Simulation summary

With r2SCAN-D4//rev-vdW-DF2, we obtain for the sublimation 1/2 Y2(OtBu)2(C5H5)4(s) → YC14H19O(g) (molecular crystal, space group P21/c, 2 formula units per primitive cell, hypothetical packing copied from the Er analogue) (remark: the same calculation in rev-vdW-DF2 missed its lab check on differences between like compounds) a static sublimation energy without vibrational contributions of 172.4 kJ/mol and an enthalpy of sublimation at 298 K of 163.4 kJ/mol.